We ran PBEsol on r2SCAN geometries on one impact of a neutral 35 eV Ar atom on clean Si(100)-p(2×2) with buckled dimers (incident along the normal, on a line that passes 1.79 Å from Si at the top and 0.84 Å from Si 1.4 Å below the top, slab at 0 K) (remark: not checked against measurements; one trajectory, not a mean) and found that its residual energy change ΔE (relaxed slab and departed species at rest minus unperturbed slab and free projectile) is 4.18 eV.
When one impact of a neutral 25 eV Ar atom on fluorinated monoclinic HfO2(-111) with 18.3 × 10¹⁴ F atoms/cm² (incident along the normal, aimed at a point 0.1 Å from the highest atom, which is F, on a line that passes 0.08 Å from F 1.8 Å above the top and 0.69 Å from Hf at the top, slab at 0 K) is calculated with r2SCAN+rVV10 on r2SCAN geometries (remark: not checked against measurements; one trajectory, not a mean), the residual energy change ΔE (relaxed slab and departed species at rest minus unperturbed slab and free projectile) is 1.27 eV.
We ran RPBE on r2SCAN geometries on one impact of a neutral 25 eV Ar atom on Si0.5Ge0.5(100)-p(2×2) (clean, buckled dimers) (incident along the normal, aimed at a point 0.1 Å from the middle of the widest gap between the top atoms, on a line that passes 0.51 Å from Ge 2.9 Å below the top and 1.52 Å from Ge 4.3 Å below the top, slab at 0 K) (remark: not checked against measurements; one trajectory, not a mean; too near zero to tell its sign) and found that its residual energy change ΔE (relaxed slab and departed species at rest minus unperturbed slab and free projectile) is 0.05 eV.
We ran DFT-r2SCAN on one impact of a neutral 15 eV He atom on bare W(100) (incident along the normal, on a line that passes 1.21 Å from W at the top and 1.58 Å from W at the top, slab at 0 K) (remark: not checked against measurements; one trajectory, not a mean; too near zero to tell its sign) and found that its residual energy change ΔE (relaxed slab and departed species at rest minus unperturbed slab and free projectile) is 0.00 eV.
When one impact of a neutral 5 eV Cl atom on Cu(111) without adsorbates (incidence: normal, aim offset: 0.1 Å from the highest Cu, impact parameters: 0.10 Å (Cu, top) and 1.36 Å (Cu, 2.1 Å below top), slab: 0 K) is calculated with PBEsol on r2SCAN geometries (remark: not checked against measurements; one trajectory, not a mean), the lasting energy change (of the relaxed slab holding the Cl and whatever left it, at rest, over the untouched slab and the free projectile) is -3.68 eV.